Simulation summary

We ran DFT (r2SCAN) on ZnRh4Zr2Mg (R-3m) and found that its shortest Zr–Rh distance is 2.69 Å, its shortest Rh–Zn distance is 2.73 Å and its shortest Mg–Rh distance is 2.74 Å.

We ran DFT (r2SCAN) on HfZrPdCu (Amm2) and found that its plasma frequency ωp is 2.92 eV, its root-mean-square Fermi velocity is 2.96 ×10⁵ m/s, its interconnect figure of merit ρλ is 18.5 ×10⁻¹⁶ Ω m², its lowest plasma frequency ωp is 2.48 eV, its Drude plasma energy (maximum over directions) is 3.48 eV and its ρλ product along the best axis is 14.6 ×10⁻¹⁶ Ω m².

We ran r²SCAN+U on MnBa3O5 (I4/mcm) and found that its cell volume per atom is 17 Å3/atom.

When CdV2O10P2 (P2_1/c) is calculated with r²SCAN+U, the hole effective mass along the a axis is 2.3 m_e.